Computed values

- CsGeTe2 (space group P2_1/c, No. 14): r2SCAN meta-GGA electronic permittivity by r2SCAN 6.51
- SnZrSi2Se6 (space group R3, No. 146), start: r²SCAN, carriers: holes: G₀W₀@r2SCAN, with spin-orbit coupling where it matters, averaged at 300 K, over all directions mean hole mass by G0W0 1.09 mₑ
- AlB3O6 (space group Pnma, No. 62): r2SCAN meta-GGA (remark: without LO-TO splitting) highest zone-center phonon 1612 cm-1
- AlRbTe2 (space group I4/mcm, No. 140): r2SCAN+rVV10 bulk modulus 23 GPa